Simulation summary

Q: What does PET-MAD-S 1.6+D3(BJ) (machine-learned potential) give for trigonal Cd5 Mg1 Se3 Te3 in P3m1, no. 156?
A: The modulus of rigidity (Hill average) is 9.19 GPa, the Hill-averaged Young's modulus is 25.73 GPa, the elastic modulus C11 is 58.93 GPa, the elastic modulus C12 is 35.59 GPa, the elastic modulus C13 is 31.36 GPa and the elastic modulus C33 is 71.60 GPa.

Q: What does GGA-PBEsol give for Ga4Al2PSb5 in P3m1?
A: The modulus of rigidity (Hill average) is 30.90 GPa, the Hill-averaged Young's modulus is 78.12 GPa, the elastic modulus C11 is 99.64 GPa, the elastic modulus C12 is 34.98 GPa, the elastic modulus C13 is 28.94 GPa and the elastic modulus C33 is 111.9 GPa.

Task: estimate the PET-MAD-S 1.6+D3(BJ) (machine-learned potential) result for tetragonal Br1 H2 I1 Sr2 in P4mm, no. 99.
Answer: modulus of rigidity (Hill average) 20.13 GPa, Hill-averaged Young's modulus 49.42 GPa, elastic modulus C11 69.95 GPa, elastic modulus C12 17.09 GPa, elastic modulus C13 21.73 GPa and elastic modulus C33 30.61 GPa

Task: estimate the GGA-PBEsol result for rhombohedral ordered Sc0.5In0.5N in R3m, no. 160.
Answer: modulus of rigidity (Hill average) 45.80 GPa, Hill-averaged Young's modulus 124.0 GPa, elastic modulus C11 229.6 GPa, elastic modulus C12 113.5 GPa and elastic modulus C13 90.32 GPa

Task: estimate the PET-OMAD-S (machine-learned potential) result for rhombohedral ordered PbGeS1.5Se0.5 in R-3m, no. 166.
Answer: modulus of rigidity (Hill average) 29.25 GPa, Hill-averaged Young's modulus 75.33 GPa, elastic modulus C11 94.87 GPa, elastic modulus C12 28.32 GPa, elastic modulus C13 50.41 GPa and elastic modulus C33 86.07 GPa

Task: estimate the PET-OMAD-S (machine-learned potential) result for tetragonal ordered Ba0.5Sr0.5Mg in P4/mmm, no. 123.
Answer: modulus of rigidity (Hill average) 10.44 GPa, Hill-averaged Young's modulus 26.25 GPa, highest zone-center phonon frequency of the computed cell 167.0 1/cm, ΔH_mix relative to BaMg (Pmma) and SrMg (Pmma) 6.576 meV atom⁻¹, Hill-averaged Poisson ratio 0.257 and speed of sound (longitudinal, polycrystalline) 3.229 km/s

Task: estimate the MACE-MPA-0 (machine-learned potential) result for orthorhombic intermetallic Y2Au2Ga in Cmmm, no. 65.
Answer: modulus of rigidity (Hill average) 24.93 GPa, Hill-averaged Young's modulus 67.02 GPa, Hill-averaged Poisson ratio 0.344, speed of sound (longitudinal, polycrystalline) 3.348 km/s, speed of sound (shear waves, polycrystal) 1.632 km/s and elastic-constant Debye temperature TD 192.6 K

Task: estimate the MACE-MPA-0 (machine-learned potential) result for MgCd3S2Se2 in R3m.
Answer: modulus of rigidity (Hill average) 28.88 GPa, Hill-averaged Young's modulus 75.35 GPa, elastic modulus C11 103.2 GPa, elastic modulus C12 43.98 GPa, elastic modulus C13 44.56 GPa and elastic modulus C33 105.1 GPa

Task: estimate the PET-OMAD-S (machine-learned potential) result for cubic intermetallic V2MoRu in Fm-3m, no. 225.
Answer: modulus of rigidity (Hill average) 111.0 GPa, Hill-averaged Young's modulus 288.3 GPa, elastic modulus C11 431.6 GPa, elastic modulus C12 143.3 GPa, elastic modulus C44 93.04 GPa and Hill-averaged Poisson ratio 0.299

Task: estimate the PET-OMAD-S (machine-learned potential) result for CdBePH in P3m1.
Answer: modulus of rigidity (Hill average) 23.20 GPa, Hill-averaged Young's modulus 61.59 GPa, elastic modulus C11 143.7 GPa, elastic modulus C12 67.32 GPa, elastic modulus C13 39.12 GPa and elastic modulus C33 50.64 GPa

Q: What does N12 give for rhombohedral lutetium copper oxide LuCuO2 in R-3m, no. 166?
A: The modulus of rigidity (Hill average) is 40.17 GPa, the Hill-averaged Young's modulus is 109.5 GPa, the elastic modulus C11 is 202.8 GPa, the elastic modulus C12 is 65.71 GPa and the elastic modulus C13 is 97.32 GPa.

Q: What does PET-OMat-S (machine-learned potential) give for tetragonal intermetallic Ta4WRe in P4/mmm, no. 123?
A: The modulus of rigidity (Hill average) is 83.85 GPa, the Hill-averaged Young's modulus is 224.1 GPa, the elastic modulus C11 is 354.7 GPa, the elastic modulus C12 is 170.6 GPa, the elastic modulus C13 is 171.9 GPa and the elastic modulus C33 is 320.5 GPa.

Q: What does GGA-PBEsol give for monoclinic As1 Ba4 I1 Se2 in P2/m, no. 10?
A: The modulus of rigidity (Hill average) is 19.20 GPa, the Hill-averaged Young's modulus is 48.62 GPa, the Hill-averaged Poisson ratio is 0.266, the speed of sound (longitudinal, polycrystalline) is 3.444 km/s and the speed of sound (shear waves, polycrystal) is 1.944 km/s.

Task: estimate the PET-OMat-S (machine-learned potential) result for TiMo2 in Cmmm.
Answer: modulus of rigidity (Hill average) 30.86 GPa, Hill-averaged Young's modulus 87.83 GPa, Hill-averaged Poisson ratio 0.423, speed of sound (longitudinal, polycrystalline) 5.247 km/s, speed of sound (shear waves, polycrystal) 1.915 km/s and elastic-constant Debye temperature TD 258.1 K

Q: What does MACE-MPA-0 (machine-learned potential) give for LiAgGa2S4 in I-4?
A: The modulus of rigidity (Hill average) is 21.32 GPa, the Hill-averaged Young's modulus is 55.94 GPa, the elastic modulus C11 is 69.00 GPa, the elastic modulus C12 is 38.31 GPa, the elastic modulus C13 is 42.29 GPa and the elastic modulus C33 is 62.79 GPa.

Q: What does PET-OMat-S (machine-learned potential) give for orthorhombic manganese cobalt boride Mn2CoB2 in Cmmm, no. 65?
A: The modulus of rigidity (Hill average) is 121.0 GPa, the Hill-averaged Young's modulus is 305.0 GPa, the Hill-averaged Poisson ratio is 0.260, the speed of sound (longitudinal, polycrystalline) is 7.278 km/s, the speed of sound (shear waves, polycrystal) is 4.143 km/s and the elastic-constant Debye temperature TD is 659.8 K.

Q: What does MACE-MPA-0+D3(BJ) (machine-learned potential) give for triclinic Br1 Cl2 I1 in P-1, no. 2 (remark: doubtful: it relaxed to a cell whose proportions differ from the given one's by over 8%)?
A: The modulus of rigidity (Hill average) is 4.61 GPa, the Hill-averaged Young's modulus is 11.59 GPa and the Hill-averaged Poisson ratio is 0.258.

Q: What does MACE-MPA-0 (machine-learned potential) give for rhombohedral magnesium mercury sulfide Mg2Hg5S7 in R3m, no. 160?
A: The modulus of rigidity (Hill average) is 15.84 GPa, the Hill-averaged Young's modulus is 43.03 GPa, the elastic modulus C11 is 79.11 GPa, the elastic modulus C12 is 40.45 GPa, the elastic modulus C13 is 33.78 GPa and the elastic modulus C33 is 81.38 GPa.

Task: estimate the PET-OMAD-S (machine-learned potential) result for trigonal Al1 As1 In5 Sb5 in P3m1, no. 156.
Answer: modulus of rigidity (Hill average) 22.68 GPa, Hill-averaged Young's modulus 58.37 GPa, elastic modulus C11 80.59 GPa, elastic modulus C12 30.41 GPa, elastic modulus C13 25.77 GPa and elastic modulus C33 85.71 GPa

Q: What does r²SCAN give for tetragonal barium calcium scandium antimonide Ba4Ca3ScSb4 in I-42m, no. 121?
A: The modulus of rigidity (Hill average) is 10.23 GPa, the Hill-averaged Young's modulus is 27.62 GPa, the highest zone-center phonon frequency of the computed cell is 208.6 1/cm and the Hill-averaged Poisson ratio is 0.350.

Task: estimate the Stillinger-Weber (force field) result for trigonal Hg6 S1 Se1 Te4 in P3m1, no. 156.
Answer: modulus of rigidity (Hill average) 15.93 GPa, Hill-averaged Young's modulus 42.95 GPa, elastic modulus C11 69.69 GPa, elastic modulus C12 37.90 GPa, elastic modulus C13 33.89 GPa and elastic modulus C33 73.03 GPa

Task: estimate the PET-OMAD-S (machine-learned potential) result for monoclinic As1 Bi1 Sb2 Sc4 in P2/m, no. 10.
Answer: modulus of rigidity (Hill average) 37.91 GPa, Hill-averaged Young's modulus 96.86 GPa, Hill-averaged Poisson ratio 0.278, speed of sound (longitudinal, polycrystalline) 4.456 km/s, speed of sound (shear waves, polycrystal) 2.473 km/s and elastic-constant Debye temperature TD 285.6 K

Q: What does GGA-PBEsol give for SrMgSF2 in P4mm?
A: The modulus of rigidity (Hill average) is 26.59 GPa, the Hill-averaged Young's modulus is 69.81 GPa, the elastic modulus C11 is 132.4 GPa, the elastic modulus C12 is 46.29 GPa and the elastic modulus C13 is 54.34 GPa.

Task: estimate the SevenNet-l3i5 (machine-learned potential) result for cubic zirconium indium silicide Zr6InSi in Pm-3, no. 200.
Answer: modulus of rigidity (Hill average) 37.71 GPa, Hill-averaged Young's modulus 101.2 GPa, elastic modulus C11 181.2 GPa, elastic modulus C12 69.76 GPa, elastic modulus C44 28.90 GPa and Hill-averaged Poisson ratio 0.342